Simulation summary

We ran vdW-DF-cx on PdAu2F5 in C2/m (remark: doubtful: it includes the strain energy of another functional's geometry) and found that its heat of formation is -0.83 eV/atom. When HfPt2SSe5 in P3m1, no. 156 is calculated with rev-vdW-DF2, the cell volume per atom is 21.9 Å^3/atom.